First-principles data

wurtzite AlN with Mg on 12.5% of the cation sites and Hf on 12.5% of the cation sites, stress-free, one quasi-random Al36Mg6Hf6N48 cell, single domain; r²SCAN+rVV10; frozen-ion piezoelectric constant e33 -0.42 C/m2; internal-strain term of e33 2.85 C/m2; clamped-ion elastic stiffness C33 410 GPa
Ge-substituted Pca2₁ ZrO2, 6.25% of cation sites, (001) film at -2% biaxial strain, one quasi-random Zr30Ge2O64 cell, single domain, axis 1 the long one and 3 along the polarization as counted from fluorite; r²SCAN+rVV10; frozen-ion piezoelectric constant e33 0.65 C/m2; internal-strain term of e33 -1.96 C/m2; clamped-ion elastic stiffness C33 451 GPa
Ca/Si co-substituted wurtzite AlN with cation-site fractions of 8.33% Ca and 8.33% Si, (0001) film at -2% biaxial strain, one quasi-random Al40Ca4Si4N48 cell, single domain; r²SCAN+rVV10; frozen-ion piezoelectric constant e33 -0.53 C/m2; internal-strain term of e33 1.67 C/m2; clamped-ion elastic stiffness C33 488 GPa
Ge-substituted wurtzite Al0.75Sc0.25N (cation-site fraction 12.5%) with compensating cation vacancies (cation-site fraction 4.17%), stress-free, one quasi-random Al28Sc12Ge6N48 cell, single domain; r²SCAN+rVV10; frozen-ion piezoelectric constant e33 -0.48 C/m2; internal-strain term of e33 2.62 C/m2; clamped-ion elastic stiffness C33 394 GPa
wurtzite GaN with In on 33.3% of the cation sites, (0001) film at +3% biaxial strain, one quasi-random Ga32In16N48 cell, single domain; r²SCAN+rVV10; frozen-ion piezoelectric constant e33 -0.72 C/m2; internal-strain term of e33 2.15 C/m2; clamped-ion elastic stiffness C33 362 GPa
La–Sc co-doped polar o-phase HfO2 (Pca2_1) with La on 3.12% and Sc on 3.12% of cation sites, compensated by vacancies on 1.56% of O sites, stress-free, one quasi-random Hf30LaScO63 cell, single domain, axis 1 the long one and 3 along the polarization as counted from fluorite; r²SCAN+rVV10; frozen-ion piezoelectric constant e33 0.58 C/m2; internal-strain term of e33 -2.01 C/m2; clamped-ion elastic stiffness C33 440 GPa
polar orthorhombic (Pca21) HfO2 with Er on 6.25% of the cation sites and compensating vacancies on 1.56% of the O sites, (111) film at -2% biaxial strain, one quasi-random Hf30Er2O63 cell, single domain, axis 1 the long one and 3 along the polarization as counted from fluorite; r²SCAN+rVV10; frozen-ion piezoelectric constant e33 0.59 C/m2; internal-strain term of e33 -2.22 C/m2; clamped-ion elastic stiffness C33 468 GPa
polar orthorhombic (Pca21) ZrO2 with Ni on 6.25% of the cation sites and compensating vacancies on 3.12% of the O sites, stress-free, one quasi-random Zr30Ni2O62 cell, single domain, axis 1 the long one and 3 along the polarization as counted from fluorite; r²SCAN+rVV10; frozen-ion piezoelectric constant e33 0.54 C/m2; internal-strain term of e33 -1.33 C/m2; clamped-ion elastic stiffness C33 424 GPa
wurtzite GaN with Sc on 41.7% of the cation sites, with the dopants filling whole columns along c, stress-free, Ga28Sc20N48 cell, single domain; r²SCAN+rVV10; frozen-ion piezoelectric constant e33 -0.82 C/m2; internal-strain term of e33 2.79 C/m2; clamped-ion elastic stiffness C33 338 GPa
Ti-substituted Pca2₁ ZrO2, 12.5% of cation sites, (001) film at 0% biaxial strain, one quasi-random Zr28Ti4O64 cell, single domain, axis 1 the long one and 3 along the polarization as counted from fluorite; r²SCAN+rVV10; frozen-ion piezoelectric constant e33 0.66 C/m2; internal-strain term of e33 -3.54 C/m2; clamped-ion elastic stiffness C33 431 GPa
polar Pca2₁ ZrO2 with anion-site N at 3.12% and charge-compensating O vacancies at 1.56% of the O sites, (111) film at 0% biaxial strain, Zr32O61N2 cell, single domain, axis 1 the long one and 3 along the polarization as counted from fluorite; r²SCAN+rVV10; frozen-ion piezoelectric constant e33 0.62 C/m2; internal-strain term of e33 -1.92 C/m2; clamped-ion elastic stiffness C33 426 GPa
polar Pca2₁ orthorhombic HfO2, (011) film at +2% biaxial strain, single domain, axis 1 the long one and 3 along the polarization as counted from fluorite; r²SCAN+rVV10; frozen-ion piezoelectric constant e33 0.61 C/m2; internal-strain term of e33 -2.28 C/m2; clamped-ion elastic stiffness C33 434 GPa
polar orthorhombic (Pca21) HfO2 with Gd on 12.5% of the cation sites and compensating vacancies on 3.12% of the O sites, (111) film at -2% biaxial strain, one quasi-random Hf28Gd4O62 cell, single domain, axis 1 the long one and 3 along the polarization as counted from fluorite; r²SCAN+rVV10; frozen-ion piezoelectric constant e33 0.49 C/m2; internal-strain term of e33 -1.66 C/m2; clamped-ion elastic stiffness C33 450 GPa
Be/Sn co-substituted wurtzite GaN with cation-site fractions of 16.7% Be and 16.7% Sn, stress-free, one quasi-random Ga32Be8Sn8N48 cell, single domain; r²SCAN+rVV10; frozen-ion piezoelectric constant e33 -0.77 C/m2; internal-strain term of e33 1.66 C/m2; clamped-ion elastic stiffness C33 450 GPa
polar orthorhombic (Pca21) HfO2 with Ce on 12.5% of the cation sites, stress-free, one quasi-random Hf28Ce4O64 cell, single domain, axis 1 the long one and 3 along the polarization as counted from fluorite; r²SCAN+rVV10; frozen-ion piezoelectric constant e33 0.62 C/m2; internal-strain term of e33 -2.19 C/m2; clamped-ion elastic stiffness C33 436 GPa
Zn/Hf co-substituted wurtzite GaN with cation-site fractions of 8.33% Zn and 8.33% Hf, stress-free, one quasi-random Ga40Zn4Hf4N48 cell, single domain; r²SCAN+rVV10; frozen-ion piezoelectric constant e33 -0.90 C/m2; internal-strain term of e33 2.09 C/m2; clamped-ion elastic stiffness C33 431 GPa